First-principles data

Q: What does r²SCAN+rVV10, Reuss's bound at 300 K give for RbOH (rubidium hydroxide) (space group Cmc21, no. 36)?
A: The r2SCAN-calculated K_Reuss at 300 K is 23.3 GPa.

Task: estimate the r²SCAN+rVV10, Reuss's bound at 300 K result for trigonal dilithium hexafluorozirconate.
Answer: r2SCAN-calculated K_Reuss at 300 K 61 GPa

Task: estimate the r²SCAN, Reuss's bound at 300 K result for F2 O11 Te4 (space group C2, no. 5).
Answer: r2SCAN-calculated K_Reuss at 300 K 105.6 GPa

Q: What does r²SCAN, Reuss's bound at 300 K give for Mg3VO4 (space group R-3m)?
A: The r2SCAN-calculated K_Reuss at 300 K is 163.2 GPa.

Q: What does r²SCAN, Reuss's bound at 300 K give for Ca1 F6 Li1 Y1 (space group P3, no. 143)?
A: The r2SCAN-calculated K_Reuss at 300 K is 76.2 GPa.

Task: estimate the r²SCAN+rVV10, Reuss's bound at 300 K result for HgPtCl6 (space group R-3).
Answer: r2SCAN-calculated K_Reuss at 300 K 35 GPa